1. NiO(CH2CHCH2) adsorbed on Ni(111): rev-vdW-DF2 shortest bond between an Ni atom of the adsorbate and an Ni atom of the surface 2.36 Å, shortest interfacial C–Ni bond, adsorbate C to surface Ni 2.09 Å, shortest interfacial H–Ni bond, adsorbate H to surface Ni 1.81 Å, shortest interfacial O–Ni bond, adsorbate O to surface Ni 1.89 Å, C–H bond distance in the adsorbate 1.14 Å, longest Ni–C bond in the adsorbed species 2.08 Å